First-principles data

polar orthorhombic HfO₂ (S.G. 29, Pca21), 4.69% O site vacancies, uncompensated, unstrained Hf₃₂O₆₁ supercell | DFT-LDA (remark: not checked against measurements) | calculated band gap (counting any defect levels) 1.02 eV
P42/nmc-phase Hf₀.₅Zr₀.₅O₂ with 12.5% Y and 6.25% Ce cation substitution, compensated by vacancies on 3.12% of the O sites, fully relaxed, single Hf₁₃Zr₁₃Y₄Ce₂O₆₂ SQS | HSE06 on r2SCAN+rVV10 geometries (remark: not checked against measurements; the tetragonal cell is distorted, and is tetragonal only on average; nearer to cubic than to tetragonal) | calculated band gap (counting any defect levels) 3.74 eV
Ti/C co-substituted wurtzite Al₀.₆₇Sc₀.₃₃N (8.33% of cation sites Ti, 8.33% of anion sites C), fully relaxed, single Al₂₈Sc₁₆Ti₄C₄N₄₄ SQS | r2SCAN meta-GGA (remark: the same calculation in HSE06 missed its lab check) | calculated band gap (counting any defect levels) 2.63 eV
a parallel bilayer of MoS2 in AbA BcB stacking, under a vertical pressure of 0.5 GPa, sites lettered from the bottom, anions in capitals | HSE06 on r2SCAN+rVV10 geometries (remark: not checked against measurements) | calculated band gap 1.66 eV
wurtzite-type GaN with indium substituted on 33.3% of the cation sites, (0001) film, in-plane biaxial strain +2%, a single quasi-random Ga₃₂In₁₆N₄₈ configuration | HSE06 on r2SCAN+rVV10 geometries (remark: this method missed its lab check) | calculated band gap (counting any defect levels) 1.97 eV
wurtzite GaN with Zr on 6.25% of the cation sites and compensating vacancies on 2.08% of the cation sites, stress-free, one quasi-random Ga44Zr3N48 cell | HSE06 hybrid DFT (remark: this method missed its lab check) | calculated band gap (counting any defect levels) 2.22 eV
4-layer stack of H-MoTe2 in AbA BcB CaC AcA stacking, stacking listed bottom to top, anions in uppercase | HSE06 on r2SCAN+rVV10 geometries (remark: not checked against measurements) | calculated band gap 1.34 eV
monoclinic (P21/c) ZrO2 with Co on 6.25% of the cation sites and compensating vacancies on 3.12% of the O sites, stress-free, one quasi-random Zr30Co2O62 cell | r2SCAN+rVV10 (remark: not checked against measurements) | calculated band gap (counting any defect levels) 2.12 eV
tetragonal (P42/nmc) ZrO2 with Y on 6.25% of the cation sites and compensating vacancies on 1.56% of the O sites, clamped to the polar phase's (111) plane at -1% biaxial strain, in its own lowest orientation, one quasi-random Zr30Y2O63 cell | r2SCAN+rVV10 (remark: not checked against measurements) | calculated band gap (counting any defect levels) 4.53 eV
h-BN-like Al₀.₇₅Sc₀.₂₅N with 12.5% Lu substitution on the cation sublattice, layers constrained to be planar, fully relaxed, single Al₃₀Sc₁₂Lu₆N₄₈ SQS | DFT-LDA (remark: the same calculation in HSE06 missed its lab check) | calculated band gap (counting any defect levels) 1.39 eV
perovskite modification of KNbO₃, (001) epilayer with -3% biaxial strain, sp. gr. P4mm | DD-PBE0 on r2SCAN+rVV10 geometries (remark: not checked against measurements) | calculated band gap 3.27 eV
wurtzite-type Al₀.₆₇Sc₀.₃₃N with lanthanum substituted on 16.7% of the cation sites, (0001) film, in-plane biaxial strain -2%, a single quasi-random Al₂₄Sc₁₆La₈N₄₈ configuration | HSE06 on r2SCAN+rVV10 geometries (remark: this method missed its lab check) | calculated band gap (counting any defect levels) 3.31 eV
HfO₂:Si (Pca2₁, Si on 6.25% of cation sites), (001) film, in-plane biaxial strain 0%, a single quasi-random Hf₃₀Si₂O₆₄ configuration | r2SCAN+rVV10 (remark: not checked against measurements) | calculated band gap (counting any defect levels) 4.93 eV
wurtzite AlN with Gd on 16.7% of the cation sites, (0001) film at -2% biaxial strain, one quasi-random Al40Gd8N48 cell, lowest unconstrained path found for polarization reversal in 48 formula units | HSE06 on r2SCAN+rVV10 geometries (remark: 4f levels left out) | calculated band gap (at the transition state) 3.87 eV
polar orthorhombic (Pca21) HfO2 with Mg on 3.12% of the cation sites and compensating vacancies on 1.56% of the O sites, (111) film at +2% biaxial strain, one quasi-random Hf31MgO63 cell, uniform polarization reversal with the polar and spacer layers swapping roles | HSE06 on r2SCAN+rVV10 geometries (remark: another path to the same state is lower) | calculated band gap (at the transition state) 5.62 eV
tetragonal (P42/nmc) Hf0.5Zr0.5O2 with Yb on 6.25% of the cation sites and compensating vacancies on 1.56% of the O sites, stress-free, one quasi-random Hf15Zr15Yb2O63 cell | HSE06 hybrid DFT (remark: not checked against measurements; 4f levels left out) | calculated band gap (counting any defect levels) 5.81 eV
wurtzite AlN with Mg on 12.5% of the cation sites and Hf on 12.5% of the cation sites, stress-free, one quasi-random Al36Mg6Hf6N48 cell | HSE06 hybrid DFT (remark: this method missed its lab check) | calculated band gap (counting any defect levels) 3.33 eV
tetragonal (P42/nmc) ZrO2 with uncompensated vacancies on 6.25% of the O sites, stress-free, Zr32O60 cell | r2SCAN meta-GGA (remark: not checked against measurements) | calculated band gap (counting any defect levels) 1.01 eV
non-polar orthorhombic (Pbcn) Hf0.5Zr0.5O2 with S on 3.12% of the anion sites, fully relaxed, single Hf₁₆Zr₁₆O₆₂S₂ SQS | HSE06 on r2SCAN+rVV10 geometries (remark: not checked against measurements) | calculated band gap (counting any defect levels) 4.47 eV
non-polar orthorhombic (Pbcn) HfO2 with In on 12.5% of the cation sites and compensating vacancies on 3.12% of the O sites, stress-free, one quasi-random Hf28In4O62 cell | HSE06 on r2SCAN+rVV10 geometries (remark: not checked against measurements) | calculated band gap (counting any defect levels) 4.61 eV
anatase TiO₂:Sb,N (2 Sb replacing Ti, 2 N replacing O, 8-formula-unit cell), most stable configuration found, fully relaxed cell, orthorhombic Pmm2 | HSE06 on r2SCAN+rVV10 geometries (remark: not checked against measurements) | calculated band gap 2.82 eV
ZrO₂:Er (Pca2₁, 18.8% cation-site substitution, 4.69% of O sites vacant for charge balance), fully relaxed, single Zr₂₆Er₆O₆₁ SQS | r2SCAN+rVV10 (remark: not checked against measurements; the polar phase is strongly distorted; a more distorted form of the stress-free polar phase is lower; 4f levels left out) | calculated band gap (counting any defect levels) 3.90 eV
layered hexagonal AlN (layers constrained to be planar) with 25% of all cations replaced by B, exclusively in alternate basal planes, unstrained Al₃₆B₁₂N₄₈ supercell | HSE06 on r2SCAN+rVV10 geometries (remark: this method missed its lab check) | calculated band gap (counting any defect levels) 4.43 eV
wurtzite-type AlN with boron substituted on 8.33% of the cation sites, (0001) film, in-plane biaxial strain -3%, a single quasi-random Al₄₄B₄N₄₈ configuration | HSE06 on r2SCAN+rVV10 geometries (remark: this method missed its lab check) | calculated band gap (counting any defect levels) 6.05 eV
anatase-type TiO₂, (101) epilayer with -3% biaxial strain, sp. gr. C2/m | HSE06 on r2SCAN+rVV10 geometries (remark: not checked against measurements) | calculated band gap 3.78 eV
polar orthorhombic (Pca21) ZrO2 with Al on 12.5% of the cation sites and Ta on 12.5% of the cation sites, stress-free, one quasi-random Zr24Al4Ta4O64 cell, lowest unconstrained path found for polarization reversal in 32 formula units | HSE06 on r2SCAN+rVV10 geometries | calculated band gap (at the transition state) 5.39 eV
wurtzite GaN co-doped with Li (4.17% of cation sites) and Zr (8.33% of cation sites), fully relaxed, single Ga₄₂Zr₄Li₂N₄₈ SQS | HSE06 hybrid DFT (remark: this method missed its lab check) | calculated band gap (counting any defect levels) 2.80 eV
stack of α-In2Se3-type In2S3 (fourfold side up), α-In2Se3-type In2S3 (fourfold side up) and α-In2Se3-type In2S3 (fourfold side down) (bottom to top) in AcBbA BaCcB CaAbC stacking, stacking listed bottom to top, anions in uppercase | HSE06 on r2SCAN+rVV10 geometries (remark: not checked against measurements; rough, as the gap is nearly or fully closed) | calculated band gap 0.11 eV
anatase TiO2 with 1 Sn for Ti in 8 formula units, (101) film at -2% biaxial strain, space group Cm | DFT-LDA (remark: not checked against measurements) | calculated band gap 2.19 eV
tetragonal (P42/nmc) Hf0.5Zr0.5O2 with Gd on 12.5% of the cation sites and compensating vacancies on 3.12% of the O sites, stress-free, one quasi-random Hf14Zr14Gd4O62 cell | HSE06 on r2SCAN+rVV10 geometries (remark: not checked against measurements; the tetragonal cell is distorted, and is tetragonal only on average; nearer to cubic than to tetragonal; 4f levels left out) | calculated band gap (counting any defect levels) 5.59 eV
a (001) superlattice of perovskite SrTiO3 and CaTiO3, 1 and 1 cation planes in turn, stress-free, space group Pmc21 | DFT (PBEsol) (remark: not checked against measurements) | calculated band gap 2.35 eV
wurtzite GaN co-doped with Zn (16.7% of cation sites) and Ti (16.7% of cation sites), fully relaxed, single Ga₃₂Zn₈Ti₈N₄₈ SQS | HSE06 on r2SCAN+rVV10 geometries (remark: this method missed its lab check) | calculated band gap (counting any defect levels) 2.47 eV